Relaxed structures from a DFT study of an O vacancy near the interface of GeO2 on Ge(001)

They can include metastable forms and reference structures, such as a clean host or a free molecule. Learned potentials proposed many of the starting structures, and made any amorphous part.

A periodic cell (Ge124H6O62), relaxed in HSE06:
192
Lattice="11.3532 0 0 0 11.3532 0 0.4811 -0.3806 28.5721" pbc="T T T"
O 7.916 2.205 0.013
H 4.296 9.257 0.076
O 5.087 4.812 0.164
O 5.835 0.403 0.61
O 3.176 2.837 0.847
O 8.587 8.242 0.812
H 11.076 5.467 1.007
Ge 1.991 7.413 1.282
Ge 9.764 9.484 1.325
Ge 7.14 1.358 1.355
Ge 1.961 1.668 1.413
Ge 4.291 4.03 1.54
Ge 10.123 4.386 1.528
Ge 3.817 9.16 1.509
Ge 7.429 7.144 1.663
Ge 0.155 2.768 2.723
Ge 2.937 5.642 2.748
Ge 0.171 8.385 2.674
Ge 3.011 11.186 2.708
Ge 8.606 11.214 2.652
Ge 5.867 2.762 2.889
Ge 5.71 8.374 2.867
Ge 8.723 5.634 3.061
Ge 10.071 1.278 4.089
Ge 4.438 1.242 4.193
Ge 1.534 4.199 4.181
Ge 1.501 9.873 4.155
Ge 7.176 9.88 4.17
Ge 7.248 4.171 4.325
Ge 4.386 6.914 4.285
Ge 10.2 7.061 4.305
Ge 2.988 2.729 5.547
Ge 8.702 2.695 5.606
Ge 2.949 8.426 5.586
Ge 8.658 8.479 5.584
Ge 0.097 11.258 5.595
Ge 5.797 5.543 5.719
Ge 0.196 5.585 5.692
Ge 5.838 11.258 5.672
Ge 1.55 1.333 6.981
Ge 10.095 4.14 7.039
Ge 7.257 7.029 7.014
Ge 4.39 9.819 7.028
Ge 7.275 1.317 7.063
Ge 4.376 4.103 7.073
Ge 1.599 7.008 7.082
Ge 10.05 9.859 7.058
Ge 2.967 -0.09 8.403
Ge 8.661 5.588 8.413
Ge 8.664 -0.09 8.506
Ge 0.168 2.733 8.451
Ge 5.836 2.719 8.468
Ge 2.999 5.568 8.492
Ge 5.83 8.416 8.45
Ge 11.485 8.416 8.451
Ge 7.254 4.183 9.843
Ge 1.578 9.837 9.838
Ge 4.383 1.302 9.852
Ge 10.115 1.326 9.894
Ge 1.567 4.143 9.9
Ge 4.441 6.988 9.889
Ge 10.065 6.984 9.867
Ge 7.228 9.832 9.9
Ge 5.765 -0.113 11.286
Ge 11.539 -0.123 11.281
Ge 3.008 2.723 11.308
Ge 8.696 2.798 11.251
Ge 5.841 5.553 11.303
Ge 11.486 5.571 11.287
Ge 3.01 8.438 11.262
Ge 8.655 8.398 11.303
Ge 7.197 1.398 12.57
Ge 1.585 7.008 12.644
Ge 1.615 1.261 12.721
Ge 4.415 4.155 12.743
Ge 10.096 4.166 12.749
Ge 7.23 6.974 12.729
Ge 10.121 9.813 12.689
Ge 4.375 9.835 12.769
Ge 8.616 -0.029 13.888
Ge 5.852 2.723 14.139
Ge 11.561 2.69 14.09
Ge 2.961 5.604 14.098
Ge 5.78 8.373 14.147
Ge 11.58 8.389 14.126
Ge 8.674 5.608 14.162
Ge 2.984 -0.115 14.265
Ge 7.311 9.865 15.317
Ge 10.049 1.255 15.374
Ge 1.621 4.115 15.506
Ge 4.525 1.256 15.633
Ge 7.255 4.169 15.563
Ge 4.279 7.027 15.62
Ge 10.178 6.967 15.562
Ge 1.552 9.784 15.717
Ge 9.173 8.953 16.567
Ge 10.889 10.779 16.721
Ge 8.93 2.882 16.797
Ge 3.35 3.018 16.898
Ge 11.339 5.263 16.896
Ge 5.642 5.458 16.886
Ge 6.019 11.126 16.908
O 10.087 4.092 17.308
Ge 2.954 8.411 17.26
O 4.498 4.24 17.491
H 6.905 0.633 17.807
H 0.569 5.637 18.238
O 6.4 6.375 18.209
O 8.427 8.827 18.179
O 10.815 0.165 18.346
O 8.429 2.165 18.346
O 2.627 2.394 18.387
Ge 4.701 9.713 18.399
O 2.087 7.43 18.527
O 10.69 7.505 19.347
O 3.963 11.047 19.299
O 6.721 3.869 19.629
O 5.499 8.691 19.615
O 1.116 9.731 19.627
Ge 9.214 8.41 19.673
Ge 8.238 3.011 19.849
Ge 6.376 7.192 19.754
Ge 0.98 8 19.765
Ge 11.108 10.794 19.896
Ge 2.656 2.958 20.031
O 9.63 3.986 20.178
O 1.116 3.687 20.335
O 3.83 4.225 20.267
O 7.972 7.479 20.444
O 9.744 9.861 20.5
Ge 5.481 4.4 20.753
Ge 4.011 0.211 20.944
O 11.6 0.695 20.963
O 5.69 6.117 20.971
O 3.027 1.639 21.112
O 8.043 1.942 21.215
Ge 11.004 3.895 21.243
O 5.655 0.612 21.382
O 1.315 7.597 21.426
O 10.979 5.45 21.965
O 3.504 10.253 21.96
Ge 6.568 1.881 22.139
O 5.738 3.429 22.194
O 10.803 2.766 22.542
Ge 11.361 1.12 22.637
O 5.699 8.431 22.614
Ge 0.467 6.751 22.712
Ge 4.42 9.482 23.221
O 10.186 0.039 23.273
O 10.46 7.611 23.453
O 1.465 1.052 23.59
O 7.727 6.438 23.631
O 6.912 1.534 23.797
H 3.916 3.304 23.848
O 1.696 6.256 23.845
Ge 6.127 7.158 23.758
O 4.694 6.125 23.92
O 2.997 3.523 24.024
O 3.254 8.569 24.133
O 5.066 10.769 24.21
Ge 9.279 6.78 24.467
Ge 3.197 6.864 24.528
O 8.002 10.374 24.532
Ge 6.606 0.054 24.666
Ge 2.014 2.275 24.72
Ge 9.579 -0.248 24.886
O 10.176 5.334 24.882
O 6.069 8.118 25.227
O 0.546 3.02 25.263
O 10.527 9.837 25.589
H 9.491 0.999 25.744
O 2.949 1.423 25.924
O 8.826 7.667 25.912
Ge 11.041 4.327 26.014
O 6.538 0.523 26.346
O 3.061 6.627 26.258
Ge 7.192 7.874 26.521
O 1.747 10.168 26.495
O 9.768 3.435 26.804
O 0.471 7.734 26.915
Ge 11.567 9.451 26.904
Ge 2.737 0.12 27.053
O 0.797 5.081 27.14
O 6.755 6.303 27.14
Ge 1.709 6.581 27.395
O 6.901 9.261 27.547
O 4.254 10.711 27.453
Ge 5.994 10.786 27.582
O 1.848 0.691 28.443
Ge 8.974 3.487 28.362
O 10.862 9.909 28.441
Ge 7.126 5.239 28.495

A periodic cell (Ge124H6O62), relaxed in HSE06:
192
Lattice="11.3532 0 0 0 11.3532 0 0.4811 -0.3806 28.5721" pbc="T T T"
O 8.044 2.062 0.034
H 4.219 9.29 0.005
O 5.025 4.86 0.152
O 5.771 0.495 0.668
O 8.665 8.464 0.741
O 3.144 2.838 0.82
H 11.093 5.473 1.026
Ge 7.431 7.337 1.339
Ge 1.97 7.417 1.287
Ge 9.875 9.634 1.334
Ge 7.164 1.369 1.379
Ge 1.911 1.682 1.367
Ge 10.112 4.346 1.389
Ge 3.764 9.189 1.449
Ge 4.261 4.034 1.5
Ge 0.127 2.797 2.684
Ge 2.924 5.643 2.726
Ge 0.172 8.412 2.673
Ge 5.695 8.406 2.734
Ge 2.967 11.208 2.655
Ge 8.616 11.254 2.681
Ge 5.853 2.792 2.848
Ge 8.623 5.641 2.78
Ge 4.407 1.264 4.133
Ge 10.069 1.329 4.085
Ge 1.505 4.21 4.144
Ge 1.494 9.901 4.141
Ge 7.157 9.873 4.118
Ge 7.218 4.248 4.227
Ge 4.397 6.945 4.205
Ge 10.07 7.059 4.152
Ge 2.963 2.746 5.509
Ge 8.673 2.767 5.541
Ge 2.953 8.446 5.534
Ge 8.622 8.478 5.535
Ge 11.434 -0.07 5.575
Ge 0.103 5.607 5.584
Ge 5.805 11.267 5.608
Ge 5.78 5.579 5.668
Ge 7.246 1.349 6.985
Ge 1.536 1.351 6.956
Ge 4.357 4.126 7.02
Ge 10.065 4.17 7.002
Ge 1.544 7.021 6.984
Ge 7.233 7.045 6.986
Ge 4.374 9.835 6.994
Ge 10.023 9.866 7.007
Ge 2.947 -0.078 8.375
Ge 8.63 -0.067 8.442
Ge 5.81 2.732 8.42
Ge 11.494 2.753 8.411
Ge 2.949 5.583 8.42
Ge 8.634 5.605 8.388
Ge 5.807 8.432 8.42
Ge 11.463 8.426 8.4
Ge 4.365 1.316 9.82
Ge 10.084 1.336 9.847
Ge 7.228 4.189 9.809
Ge 4.398 6.996 9.836
Ge 10.046 6.999 9.834
Ge 1.552 9.842 9.801
Ge 1.543 4.158 9.861
Ge 7.207 9.853 9.861
Ge 11.508 -0.115 11.241
Ge 8.668 2.8 11.22
Ge 2.982 8.442 11.232
Ge 5.743 -0.103 11.258
Ge 2.982 2.733 11.275
Ge 5.8 5.559 11.258
Ge 11.461 5.58 11.257
Ge 8.634 8.416 11.269
Ge 7.175 1.399 12.551
Ge 1.562 7.01 12.621
Ge 1.588 1.263 12.688
Ge 4.389 4.159 12.718
Ge 10.073 4.167 12.719
Ge 7.198 6.982 12.686
Ge 4.35 9.838 12.741
Ge 10.099 9.824 12.667
Ge 8.593 -0.026 13.88
Ge 5.824 2.721 14.118
Ge 11.536 2.688 14.067
Ge 2.933 5.601 14.081
Ge 8.641 5.609 14.124
Ge 5.753 8.373 14.125
Ge 11.561 8.395 14.103
Ge 2.955 -0.117 14.243
Ge 7.284 9.863 15.306
Ge 10.031 1.255 15.368
Ge 1.597 4.105 15.494
Ge 7.232 4.166 15.537
Ge 10.149 6.969 15.522
Ge 4.492 1.254 15.618
Ge 4.252 7.023 15.605
Ge 1.534 9.776 15.713
Ge 9.15 8.946 16.552
Ge 10.869 10.771 16.716
Ge 8.911 2.89 16.784
Ge 3.321 3.006 16.908
Ge 11.312 5.27 16.862
Ge 5.615 5.446 16.862
Ge 5.987 11.123 16.899
O 10.054 4.113 17.301
Ge 2.941 8.4 17.274
O 4.479 4.228 17.485
H 6.878 0.637 17.789
H 0.552 5.663 18.194
O 6.378 6.374 18.176
O 8.422 8.795 18.171
O 8.418 2.18 18.34
O 10.803 0.138 18.352
O 2.616 2.364 18.404
Ge 4.702 9.692 18.416
O 2.09 7.419 18.557
O 10.689 7.477 19.356
O 3.971 10.996 19.361
O 6.749 3.903 19.649
O 5.524 8.683 19.629
Ge 6.373 7.163 19.734
Ge 9.206 8.375 19.665
O 1.106 9.71 19.659
Ge 8.256 3.023 19.848
Ge 0.971 7.979 19.792
Ge 11.089 10.767 19.903
Ge 2.664 2.893 20.061
O 9.664 3.972 20.186
O 3.841 4.16 20.268
O 1.137 3.633 20.408
O 7.971 7.426 20.426
O 9.723 9.83 20.497
Ge 5.48 4.398 20.756
O 5.635 6.121 20.944
Ge 4.05 0.149 21.006
O 11.573 0.664 20.977
O 3.045 1.569 21.14
O 8.05 1.941 21.205
Ge 11.01 3.859 21.286
O 5.683 0.582 21.447
O 1.279 7.582 21.462
O 10.985 5.404 22.037
O 3.618 10.174 22.045
Ge 6.592 1.885 22.148
O 5.743 3.424 22.198
O 10.757 2.715 22.563
Ge 11.346 1.081 22.656
Ge 0.467 6.721 22.761
O 5.863 8.452 23.019
O 10.195 -0.017 23.312
Ge 4.479 9.474 23.385
O 1.467 1.025 23.585
H 3.981 3.23 23.613
O 10.484 7.563 23.568
O 6.935 1.571 23.814
O 3.081 3.474 23.848
O 7.763 6.413 23.801
O 1.722 6.241 23.873
O 4.706 6.096 24.001
Ge 6.169 7.084 24.081
O 3.302 8.548 24.266
O 5.077 10.787 24.372
Ge 2.092 2.286 24.634
Ge 9.318 6.744 24.608
Ge 3.203 6.828 24.597
O 7.986 10.414 24.639
Ge 6.62 0.135 24.743
Ge 9.593 -0.241 24.94
O 10.135 5.266 25.007
O 0.689 3.134 25.161
O 10.479 9.814 25.667
H 9.56 1.034 25.76
O 6.075 7.628 25.755
O 3.029 1.48 25.869
Ge 11.089 4.254 26.064
O 8.886 7.595 26.09
O 3.068 6.539 26.316
O 6.535 0.68 26.401
O 1.764 10.264 26.376
O 9.946 3.199 26.825
O 0.549 7.784 26.899
Ge 7.364 7.907 26.882
Ge 11.641 9.501 26.9
Ge 2.765 0.183 26.997
O 0.771 5.09 27.202
Ge 6.675 4.722 27.402
Ge 1.703 6.573 27.439
O 4.271 10.761 27.428
O 7.022 9.465 27.567
Ge 5.999 10.914 27.622
O 7.248 6.646 28.185
Ge 8.893 3.416 28.255
O 1.843 0.742 28.365
O 11.055 10.008 28.468

A periodic cell (Ge124H6O62, charge -1, net moment 1 μB), relaxed in HSE06:
192
Lattice="11.3532 0 0 0 11.3532 0 0.4811 -0.3806 28.5721" pbc="T T T"
O 7.91 2.218 0.038
H 4.283 9.337 0.045
O 4.904 4.955 0.168
O 5.765 0.532 0.609
O 8.705 8.225 0.743
O 3.224 2.757 0.88
H 11.362 5.151 0.997
Ge 7.536 6.902 1.223
Ge 2.076 7.389 1.304
Ge 9.82 9.458 1.333
Ge 7.165 1.339 1.375
Ge 2.053 1.581 1.505
Ge 4.308 4.024 1.509
Ge 3.961 9.08 1.502
Ge 10.356 4.188 1.645
Ge 5.898 8.149 2.705
Ge 0.241 8.359 2.673
Ge 3.132 11.087 2.722
Ge 8.631 11.154 2.665
Ge 2.968 5.581 2.78
Ge 0.327 2.653 2.916
Ge 5.913 2.775 2.873
Ge 8.77 5.559 2.89
Ge 10.119 1.19 4.133
Ge 7.204 9.746 4.112
Ge 4.521 1.21 4.184
Ge 4.475 6.88 4.235
Ge 10.25 6.95 4.22
Ge 1.579 9.826 4.164
Ge 7.352 4.14 4.282
Ge 1.647 4.156 4.291
Ge 8.726 8.392 5.529
Ge 8.754 2.647 5.603
Ge 3.1 2.675 5.597
Ge 3.03 8.369 5.568
Ge 0.159 11.181 5.619
Ge 5.913 11.179 5.631
Ge 0.238 5.547 5.702
Ge 5.877 5.501 5.68
Ge 7.334 1.248 7.045
Ge 1.607 1.287 6.985
Ge 10.141 4.096 7.04
Ge 7.317 6.986 6.995
Ge 4.447 9.781 7.013
Ge 10.107 9.767 7.044
Ge 4.485 4.065 7.082
Ge 1.665 6.963 7.073
Ge 0.222 2.695 8.449
Ge 8.709 5.548 8.409
Ge 5.889 8.379 8.434
Ge 3.023 11.22 8.4
Ge 5.915 2.661 8.471
Ge 3.07 5.522 8.479
Ge 0.198 8.361 8.454
Ge 8.728 11.2 8.485
Ge 4.435 1.265 9.849
Ge 7.313 4.142 9.844
Ge 1.629 9.8 9.835
Ge 10.165 1.28 9.88
Ge 1.626 4.108 9.892
Ge 10.116 6.942 9.864
Ge 4.495 6.956 9.878
Ge 7.28 9.796 9.893
Ge 8.752 2.759 11.247
Ge 5.817 -0.146 11.283
Ge 3.058 2.688 11.306
Ge 5.892 5.52 11.293
Ge 11.539 5.535 11.282
Ge 3.063 8.407 11.257
Ge 8.704 8.366 11.298
Ge 0.237 11.197 11.276
Ge 7.239 1.375 12.568
Ge 1.625 6.99 12.637
Ge 1.659 1.231 12.72
Ge 4.459 4.135 12.736
Ge 10.146 4.134 12.744
Ge 7.271 6.948 12.723
Ge 10.162 9.79 12.684
Ge 4.418 9.809 12.768
Ge 8.658 -0.05 13.887
Ge 0.25 2.661 14.088
Ge 5.892 2.708 14.137
Ge 3.002 5.589 14.085
Ge 5.818 8.347 14.147
Ge 0.265 8.371 14.125
Ge 8.719 5.586 14.15
Ge 3.026 -0.141 14.27
Ge 7.343 9.848 15.312
Ge 10.082 1.241 15.38
Ge 1.656 4.107 15.487
Ge 4.554 1.252 15.633
Ge 7.293 4.164 15.558
Ge 4.299 7.016 15.624
Ge 10.209 6.954 15.557
Ge 1.577 9.767 15.727
Ge 9.204 8.943 16.567
Ge 10.917 10.771 16.736
Ge 8.968 2.884 16.794
Ge 3.371 3.021 16.892
Ge 11.38 5.255 16.882
Ge 5.671 5.454 16.877
Ge 6.052 11.124 16.896
O 10.144 4.073 17.315
Ge 2.968 8.397 17.282
O 4.537 4.227 17.488
H 6.942 0.618 17.804
H 0.624 5.645 18.215
O 6.411 6.406 18.19
O 8.445 8.831 18.175
O 8.444 2.193 18.346
O 10.826 0.167 18.36
O 2.59 2.447 18.375
Ge 4.708 9.739 18.383
O 2.119 7.438 18.587
O 10.7 7.513 19.335
O 3.961 11.082 19.265
O 6.711 3.913 19.596
O 5.532 8.738 19.597
O 1.122 9.742 19.635
Ge 6.384 7.227 19.733
Ge 9.225 8.415 19.672
Ge 8.231 3.059 19.833
Ge 0.979 8.013 19.795
Ge 11.116 10.803 19.916
Ge 2.627 3.009 20.019
O 9.612 4.046 20.181
O 3.806 4.276 20.235
O 1.09 3.73 20.359
O 7.978 7.487 20.438
O 9.751 9.862 20.509
Ge 5.46 4.446 20.713
Ge 3.995 0.261 20.909
O 5.667 6.16 20.936
O 11.599 0.691 21.001
O 3.005 1.683 21.085
O 8.026 1.99 21.193
O 5.639 0.675 21.33
Ge 10.972 3.932 21.264
O 1.228 7.648 21.479
O 3.472 10.316 21.929
O 10.947 5.47 22.021
Ge 6.543 1.939 22.106
O 5.716 3.487 22.154
O 10.739 2.772 22.531
O 5.628 8.489 22.541
Ge 11.341 1.144 22.667
Ge 11.732 6.804 22.773
Ge 4.391 9.561 23.202
O 10.207 0.029 23.325
O 10.351 7.637 23.51
O 1.438 1.152 23.628
O 7.647 6.481 23.609
Ge 6.066 7.242 23.711
O 6.896 1.625 23.762
O 4.635 6.209 23.9
O 1.626 6.358 23.902
H 3.805 3.449 23.996
O 2.868 3.645 24.085
O 3.209 8.664 24.111
O 5.032 10.884 24.144
Ge 9.156 6.805 24.528
Ge 3.152 6.964 24.534
O 7.938 10.488 24.557
Ge 6.548 0.18 24.671
Ge 1.906 2.382 24.791
Ge 9.546 -0.236 24.924
O 10.083 5.372 24.925
O 6.011 8.288 25.113
O 11.751 3.058 25.329
O 10.366 9.792 25.684
H 9.522 1.029 25.765
O 2.859 1.586 26.016
O 8.603 7.57 26.002
Ge 10.974 4.43 26.093
O 6.387 0.748 26.309
O 3.087 6.731 26.258
O 1.603 10.392 26.393
Ge 6.978 8.041 26.537
O 0.541 7.823 26.931
Ge 11.543 9.519 26.925
Ge 2.659 0.228 27.088
O 9.73 3.704 27.071
O 0.856 5.16 27.092
Ge 1.76 6.646 27.423
O 6.93 9.566 27.384
O 4.18 10.793 27.418
O 6.197 6.829 27.463
Ge 5.914 10.985 27.563
Ge 6.857 5.111 27.786
Ge 10.039 2.448 28.305
O 1.82 0.687 28.544
O 10.927 9.973 28.493

A periodic cell (Ge124H6O62, charge -2), relaxed in HSE06:
192
Lattice="11.3532 0 0 0 11.3532 0 0.4811 -0.3806 28.5721" pbc="T T T"
O 1.379 0.981 0.022
O 7.858 2.25 0.026
H 4.275 9.357 0.066
O 4.913 4.925 0.167
O 5.737 0.527 0.618
O 8.681 8.212 0.763
O 3.22 2.745 0.898
H 11.344 5.171 1.09
Ge 7.156 1.368 1.344
Ge 7.538 6.876 1.281
Ge 2.061 7.391 1.31
Ge 10.268 4.107 1.446
Ge 9.799 9.446 1.352
Ge 2.038 1.588 1.546
Ge 4.305 4.017 1.518
Ge 3.948 9.087 1.521
Ge 5.89 8.152 2.717
Ge 0.226 8.351 2.688
Ge 3.128 11.094 2.749
Ge 8.614 11.174 2.654
Ge 2.955 5.58 2.778
Ge 0.274 2.707 2.868
Ge 5.912 2.77 2.884
Ge 8.832 5.496 2.86
Ge 10.125 1.205 4.113
Ge 7.202 9.759 4.111
Ge 4.521 1.215 4.202
Ge 4.46 6.88 4.238
Ge 10.226 6.936 4.216
Ge 1.567 9.825 4.174
Ge 1.622 4.147 4.274
Ge 7.354 4.158 4.269
Ge 8.726 8.4 5.522
Ge 3.09 2.688 5.592
Ge 8.748 2.651 5.588
Ge 3.02 8.368 5.573
Ge 0.145 11.191 5.616
Ge 5.915 11.185 5.641
Ge 0.234 5.55 5.694
Ge 5.873 5.502 5.676
Ge 1.601 1.294 6.98
Ge 7.337 1.259 7.047
Ge 10.135 4.099 7.031
Ge 7.311 6.995 6.988
Ge 4.442 9.785 7.013
Ge 10.098 9.775 7.045
Ge 4.479 4.07 7.082
Ge 1.655 6.963 7.076
Ge 0.216 2.701 8.445
Ge 8.705 5.554 8.402
Ge 5.885 8.384 8.433
Ge 3.017 11.227 8.397
Ge 5.914 2.669 8.47
Ge 3.067 5.528 8.481
Ge 0.192 8.368 8.453
Ge 8.726 11.211 8.489
Ge 4.432 1.273 9.846
Ge 7.311 4.15 9.843
Ge 1.625 9.807 9.834
Ge 10.163 1.29 9.883
Ge 1.621 4.114 9.891
Ge 10.11 6.947 9.862
Ge 4.491 6.963 9.881
Ge 7.276 9.803 9.892
Ge 8.752 2.771 11.249
Ge 0.235 -0.148 11.277
Ge 5.813 -0.138 11.282
Ge 3.055 2.695 11.305
Ge 5.891 5.528 11.294
Ge 11.534 5.543 11.282
Ge 3.06 8.416 11.258
Ge 8.7 8.372 11.297
Ge 7.238 1.383 12.567
Ge 1.621 6.998 12.637
Ge 1.658 1.237 12.722
Ge 4.456 4.141 12.734
Ge 10.144 4.143 12.749
Ge 7.269 6.956 12.725
Ge 10.16 9.796 12.684
Ge 4.416 9.817 12.77
Ge 8.657 -0.042 13.886
Ge 0.25 2.67 14.09
Ge 5.89 2.715 14.136
Ge 2.999 5.596 14.084
Ge 0.262 8.38 14.128
Ge 5.816 8.356 14.148
Ge 8.718 5.596 14.154
Ge 3.024 -0.134 14.273
Ge 7.344 9.855 15.313
Ge 10.083 1.247 15.38
Ge 1.657 4.114 15.489
Ge 4.554 1.259 15.634
Ge 7.292 4.17 15.556
Ge 4.298 7.021 15.623
Ge 10.207 6.963 15.563
Ge 1.577 9.773 15.732
Ge 9.204 8.954 16.572
Ge 10.919 10.78 16.743
Ge 8.967 2.889 16.79
Ge 6.051 -0.225 16.896
Ge 3.374 3.027 16.892
Ge 11.38 5.263 16.884
Ge 5.672 5.46 16.875
O 10.141 4.081 17.313
Ge 2.966 8.397 17.284
O 4.54 4.233 17.491
H 6.937 0.62 17.81
H 0.619 5.645 18.221
O 6.417 6.417 18.183
O 8.445 8.844 18.181
O 8.448 2.196 18.343
O 10.829 0.174 18.369
O 2.596 2.446 18.374
Ge 4.709 9.739 18.38
O 2.12 7.434 18.589
O 10.699 7.515 19.329
O 3.96 11.081 19.261
O 6.72 3.92 19.589
O 5.537 8.742 19.596
O 1.123 9.738 19.622
Ge 6.387 7.23 19.731
Ge 9.228 8.42 19.674
Ge 8.236 3.061 19.832
Ge 0.979 8.01 19.797
Ge 11.125 10.806 19.922
Ge 2.632 3.003 20.021
O 9.617 4.048 20.178
O 3.812 4.269 20.233
O 1.093 3.719 20.357
O 7.981 7.489 20.437
O 9.758 9.864 20.513
Ge 5.467 4.444 20.709
Ge 4.003 0.256 20.908
O 5.662 6.161 20.924
O 11.627 0.682 21.008
O 3.012 1.677 21.083
O 8.031 1.985 21.185
O 5.648 0.681 21.309
Ge 10.977 3.928 21.266
O 1.222 7.655 21.481
O 3.485 10.303 21.918
O 10.963 5.471 22.008
Ge 6.551 1.936 22.104
O 5.738 3.491 22.148
O 10.727 2.757 22.516
O 5.639 8.482 22.553
Ge 11.362 1.142 22.676
Ge 11.733 6.804 22.783
Ge 4.398 9.556 23.204
O 10.241 0.007 23.319
O 10.348 7.644 23.498
O 1.464 1.171 23.625
O 7.653 6.486 23.617
Ge 6.075 7.245 23.737
O 6.899 1.622 23.758
O 4.643 6.213 23.917
O 1.645 6.356 23.888
O 2.915 3.622 24.127
O 3.212 8.666 24.108
O 5.04 10.893 24.12
H 3.858 3.45 24.179
Ge 9.166 6.807 24.539
Ge 3.157 6.968 24.548
O 7.943 10.479 24.518
Ge 6.558 0.171 24.669
Ge 1.905 2.386 24.821
Ge 9.548 -0.242 24.912
O 10.118 5.393 24.906
O 6.019 8.293 25.135
O 11.739 3.076 25.277
H 9.509 1.033 25.735
O 10.358 9.793 25.691
O 8.61 7.573 26.008
O 2.831 1.582 26.06
Ge 10.95 4.416 26.108
O 6.402 0.74 26.303
O 3.088 6.749 26.269
O 1.597 10.379 26.399
Ge 6.988 8.041 26.564
O 0.53 7.811 26.907
Ge 11.534 9.51 26.934
Ge 2.66 0.201 27.11
O 9.719 3.709 27.071
O 0.883 5.144 27.053
Ge 1.744 6.637 27.424
O 6.956 9.579 27.384
O 4.198 10.763 27.355
O 6.21 6.834 27.491
Ge 5.921 10.984 27.567
Ge 6.889 5.111 27.827
Ge 10.088 2.177 28.071
O 10.928 9.934 28.509
